At the GFN1-xTB (tight binding) level, Ir8Co (I4/mmm, #139) shows a cell volume per atom of 14.6 Å^3/atom.
At the HSE06 hybrid DFT level, LiPtPd2 (P4/mmm, #123) (lattice fixed to that of MgPtPd2) shows an elastic stiffness coefficient c13 of 93.69 GPa, an elastic stiffness coefficient c33 of 142.5 GPa, an elastic stiffness coefficient c44 of 56.76 GPa, an isotropic Poisson ratio (VRH) of 0.335, a polycrystalline longitudinal sound velocity of 3.636 km/s and a polycrystalline transverse sound velocity of 1.814 km/s.
According to N12, In3Al2Sb2As3 (Imm2, #44) (+3% (010) biaxial strain, out-of-plane dimension fixed) has an E_strain of 18.78 meV/atom and an average in-plane stress (tensile positive) of 3.382 GPa.
At the HSE06 hybrid DFT level, C4H7BrINTe2 (Cc) (at 3 GPa) shows a cell volume per atom of 14.2 Å^3/atom.
At the DFT (PBEsol) level, Li2TaNbO6 (R3, #146) shows a cell volume per atom of 10.5 Å^3/atom.
At the DFT (PBEsol) level, NaTbO2 (Imma) shows a heat of formation of -2.75 eV per atom.
According to HSE06@PBE, AgAsF4 (Pmn2_1, #31) has a theoretical band gap of 4.06 eV.
According to PBEsol+D3(BJ), rock-salt KBr (Fm-3m) has an average electronic part of the relative permittivity of 2.612, a mean long-wavelength refractive index of 1.616 and a birefringence (n_e − n_o) of 0.000. In experiments on it, the electronic permittivity is 2.36 (NaCl structure, 290 K) and the refractive index is 1.54 (IR window material).
At the vdW-DF2 level, Hf5Cd4Al (P4/mmm, #123) (+1.5% (001) biaxial strain, out-of-plane dimension fixed) shows a N(E) within ~0.2 eV of E_F of 0.937 states/eV per atom.
At the DFT (PBEsol) level, BaNb3O8 (C2/m) shows a N(E) within ~0.4 eV of E_F of 0.429 states/eV per atom.
At the SOGGA level, Mg2SiSe4 (P-3m1) shows a cell volume per atom of 22.8 Å^3/atom.
At the DFT (PBEsol) level, Pb2Cd2SnSe5 (P1, #1) shows a theoretical band gap of 0.24 eV.